Q: What does DFT (r2SCAN) give for MgMnCoPt in No. 111 ((100) biaxial strain, ε = +1%)?
A: The calculated band gap is 0.00 eV.

Q: What does PBEsol+D3(BJ) give for C2H6Hg2O6S2 in No. 15 (pressure: 6 GPa)?
A: The calculated band gap is 2.92 eV.

Q: What does DFT-PBEsol give for SnGe2O6 in No. 162?
A: The calculated band gap is 1.43 eV.

Q: What does hybrid DFT (HSE06) give for Al5P2As3 in No. 119?
A: The calculated band gap is 2.14 eV.

Q: What does DFT-PBEsol give for AgAuAl2S4 in No. 17 (at the lattice parameters of AgAuGa2S4)?
A: The calculated band gap is 1.19 eV.

Task: estimate the BEEF-vdW result for NbMoAuAl5 in No. 25.
Answer: calculated band gap 0.00 eV

Q: What does DFT (r2SCAN) give for Hg3MgS4 in Amm2 (+2.4% shear strain between [001] and [010])?
A: The calculated band gap is 0.51 eV.

Q: What does hybrid DFT (HSE06) give for Mg5FeNi2O8 in No. 123 (remark: not the ground state; doubtful)?
A: The calculated band gap is 1.44 eV.